compound, symmetry, system, functional, work function [eV], experiment
Sc8C2N3, No. 12, (221) face, r²SCAN, 2.83, -
Fe13Si2, P-1, (221) surface, r²SCAN, 4.73, -
BiRu2O7, No. 24, (110) face, r²SCAN, 6.32, -
MgCoNi, No. 74, (103) face, r²SCAN, 4.11, -
Hf2Ni2Si3, C2/m, "(100) surface, no spin", r²SCAN, 4.98, -
Sc4NCl5, C2/m, (100) surface, r²SCAN+rVV10, 2.82, -
Cu5Si2, No. 63, (151) face, r²SCAN+rVV10, 4.77, -
Sc2AlSi2, P4/mbm, (211) surface, r²SCAN+rVV10, 4.18, -
Fe6Co, R-3m, (11-20) surface, r²SCAN, 4.92, -
LaCoGe3, No. 107, "(100) face, spin polarization neglected", r²SCAN, 3.96, -
Hf4N5, No. 87, (100) face, r²SCAN, 2.19, -
Nb2Co3Ga, No. 194, (11-22) face, r²SCAN, 4.31, -
WNi2, No. 71, "(015) face, spin polarization neglected", r²SCAN, 5.06, -
Hf2ZrGe2, No. 127, (111) face, r²SCAN, 4.16, -
NbMo4, No. 166, (01-15) face, r²SCAN, 4.49, -
AgAsSe, No. 62, (010) face, r²SCAN, 5.20, -
Li5Sn2, No. 166, (10-14) face, r²SCAN+rVV10, 3.34, -
Ti2Si, No. 140, (312) face, r²SCAN, 3.90, -
Zr2CS MAX phase, P63/mmc, (10-12) surface, r²SCAN, 3.23, -
Tl2Mn3Te6, No. 12, (10-1) face, r²SCAN, 4.84, -
Zr6ZnIn5, No. 65, (132) face, r²SCAN, 4.16, -
HfCoGe, No. 62, (101) face, r²SCAN, 3.74, -
ErNiSn4, No. 65, "(100) face, spin polarization neglected", r²SCAN, 4.12, -
GaSb, No. 139, (001) face, r²SCAN, 4.36, "GaSb (cubic, F-43m): work function = 4.76 eV (300 K)"
Ti2Cu3, No. 129, (001) face, r²SCAN+rVV10, 4.75, -
YGeTe4, No. 36, (010) face, r²SCAN+rVV10, 5.23, -
PdTe5, No. 10, (001) face, r²SCAN+rVV10, 4.58, -
ScHf3, Cmcm, (111) surface, r²SCAN, 3.27, -
Hf4NbGe4, No. 62, (010) face, r²SCAN, 4.89, -
Ti2ZnIn, No. 123, (111) face, r²SCAN, 4.27, -
PdPtB, Fdd2, (100) surface, r²SCAN, 5.04, -
TiV2GaC2, No. 194, (10-10) face, r²SCAN, 4.25, -